At the r2SCAN+rVV10 level, 1T-VS2 (P-3m1) shows a states at the Fermi level per eV per atom of its element (V 3d) of 0.38 and a states at the Fermi level per eV per atom of its element (S 3p) of 0.031.

According to r²SCAN, RhTi$_{3}$S$_{6}$ (R$\bar{3}$, no. 148) has a nearest neighbours (Ti–S) of 2.41 Å and a nearest neighbours (Rh–S) of 2.42 Å.

At the r²SCAN level, Sc$_{2}$AuSn (I4/mmm, no. 139) shows a resistivity times mean free path along worst axis of 19.4 ×10⁻¹⁶ Ω m².

At the r²SCAN level, TiAgSn (P6$_{3}$/mmc, no. 194) shows a net moment of 0.0 μB/atom.

According to r2SCAN+rVV10, Cs$_{4}$Sc$_{3}$NpSe$_{8}$ (R$\bar{3}$m, no. 166) has a field gradient Vzz (Sc) of 0.78 ×10²¹ V/m², a field gradient's asymmetry (Sc) of 0.75, a quadrupole coupling size (Sc) of 4.17 MHz and a highest NQR line (Sc) of 0.839 MHz.

According to r2SCAN+rVV10, Cs2NaScSb2 (Ibam) has an electrons per atom (filled shells, Cs 5p) of 6.0, a band centre from the valence band top (filled shells, Cs 5p) of -9.53 eV, an electrons per atom (filled shells, Sc 3d) of 1.6, a band centre from the valence band top (filled shells, Sc 3d) of -1.08 eV, an electrons per atom (filled shells, Sb 5s) of 1.7 and a band centre from the valence band top (filled shells, Sb 5s) of -7.96 eV.

According to r2SCAN+U, C$_{16}$H$_{12}$N$_{4}$O$_{22}$Rb$_{2}$U (P$\bar{1}$, no. 2) has a mean Bader basin volume (Rb) of 27.2 Å³, a mean Bader basin volume (U) of 14.9 Å³, a mean Bader basin volume (C) of 6.2 Å³, a mean Bader basin volume (O) of 17.6 Å³, a mean Bader basin volume (N) of 14.2 Å³ and a mean Bader basin volume (H) of 1.7 Å³.

According to r²SCAN, ZrRu6P4 (P-6m2) has a mean Bader basin volume (Zr) of 13.2 Å³, a mean Bader basin volume (Ru) of 14.2 Å³ and a mean Bader basin volume (P) of 12.9 Å³.